DFT results

Formula & Symmetry & Theory & Result \\
\hline
NaCoVSe$_3$ & P2$_1$/m & r2SCAN & ρλ along the worst axis 532 ×10⁻¹⁶ Ω m²; transport spin polarisation 60 % \\
Pu$_2$Si$_2$O$_7$ & C2/m & r²SCAN+U & volume per atom 14.1 Å³/atom \\
Ti$_3$ReRh$_2$ & P4/mmm & r2SCAN & unscreened free-electron (Drude) plasma energy 4.30 eV; minimum unscreened plasma energy over polarizations 3.28 eV; lowest plasmon energy ħω_pl 12.23 eV; total solar absorptance of an opaque surface 43 %; fraction of daylight transmitted by a 10-nm-thick film 15 %; spectral extent of optical hyperbolicity 0.00 eV \\
K$_2$MgThTe$_4$ & P2/m & r²SCAN+rVV10 & energy above the ground-state hull 31 meV per atom; cohesive energy 3.83 eV per atom; crystal density 4.99 g/cm³; energy of formation including the spin-orbit interaction -1.325 eV per atom \\
Cu$_2$C$_5$NH$_4$SCl & Pc & r2SCAN & NN Cu–Cl separation 2.25 Å \\
Pd$_2$Ge$_3$ & Pnma & r2SCAN & unscreened free-electron (Drude) plasma energy 3.75 eV; minimum unscreened plasma energy over polarizations 1.90 eV; lowest plasmon energy ħω_pl 17.39 eV; total solar absorptance of an opaque surface 38 %; fraction of daylight transmitted by a 10-nm-thick film 17 %; spectral extent of optical hyperbolicity 0.00 eV \\
C$_{10}$H$_8$BrN & P2$_1$/c & r²SCAN+rVV10 & mean C Bader volume 10.5 Å^3; mean H Bader volume 5.9 Å^3; mean N Bader volume 14.8 Å^3; mean Br Bader volume 34.2 Å^3 \\
Mg$_3$Zn$_3$Ga$_8$ & Immm & r2SCAN & mean Mg Bader volume 7.1 Å^3; mean Zn Bader volume 16.8 Å^3; mean Ga Bader volume 21.6 Å^3 \\
C6H24F6N2O2Sn & C2/m & HSE06 & calculated direct gap E$_g$^dir 7.18 eV; calculated band gap in the presence of spin-orbit coupling 7.18 eV; calculated direct gap E$_g$,dir with spin-orbit coupling included 7.18 eV \\
BaMg$_6$Sn$_6$ & Immm & r2SCAN & formation enthalpy -0.21 eV per atom \\
Sr$_2$RhPtSn$_4$ & Amm2 & r2SCAN & calculated band gap 0.00 eV \\
Nb$_6$W$_5$Al & Immm & r2SCAN & second-order elastic constant C$_{11}$ 345 GPa; second-order elastic constant C$_{12}$ 163 GPa; second-order elastic constant C$_{13}$ 171 GPa; second-order elastic constant C$_{22}$ 359 GPa; second-order elastic constant C$_{23}$ 160 GPa; second-order elastic constant C$_{33}$ 337 GPa \\
Y$_4$Ag$_2$InGa & R$\bar{3}$m & r2SCAN & G-modulus 32.4 GPa; Young's modulus 84.2 GPa; Poisson's ratio σ 0.30; crystal density 6.43 g/cm³; modulus of hydrostatic compression 70.2 GPa; universal elastic anisotropy index 0.12 \\
BaSb2O6 & P-31m & r²SCAN shifted to the HSE06 gap & n$_{⊥c}$ (λ = 589 nm) 1.82; refractive index for 589 nm light polarised parallel to the c-axis 1.79 \\
La4SeS5 & Immm & r²SCAN+rVV10 & CBM effective mass 0.50 m_e \\
C$_{10}$H$_{12}$FeN$_6$O$_2$PdS$_4$ & P$\bar{1}$ & HSE06 & calculated band gap 1.39 eV \\
CoPdAu & P4/nmm & r2SCAN & Co local moment 2.18 Bohr magnetons; Pd local moment 0.17 Bohr magnetons \\
Bi$_2$CdF$_{12}$ & P$\bar{1}$ & r²SCAN with spin–orbit coupling & r2SCAN+SOC band gap 3.11 eV \\
Hf$_3$NiAl$_2$N & Fd$\bar{3}$m & r2SCAN & σ$_{abs}$/V for a small spherical nanoparticle in water at λ = 400–700 nm 17 μm²/μm³; σ$_{abs}$/V for a small spherical nanoparticle in water at λ = 700–1350 nm 4.9 μm²/μm³ \\
Cs$_4$KBr$_5$ & I4/mmm & r²SCAN+rVV10 & formation enthalpy -1.99 eV per atom \\
Y$_4$Rh$_2$Zn$_5$ & P2/m & r2SCAN & CIE L* 82; a* (CIELAB colour) 0.00; b* 7; chroma in the CIE L*a*b* colour space 7 \\
YIrH6 & R-3m & r2SCAN & principal component of the electric field gradient at the yttrium site 2.13 ×10²¹ V/m²; asymmetry parameter of the electric field gradient at Y 0.00; principal component of the electric field gradient at the hydrogen site 1.25 ×10²¹ V/m²; asymmetry parameter of the electric field gradient at H 0.27; modulus of the hydrogen nuclear quadrupole coupling e²Qq/h 0.087 MHz; highest H NQR frequency 0.071 MHz \\
LaPtAl3 & I4mm & r2SCAN & NN Pt–Al separation 2.47 Å; NN La–Al separation 3.22 Å \\
PtIn$_3$Ga & C2/m & r2SCAN & formation enthalpy -0.28 eV per atom \\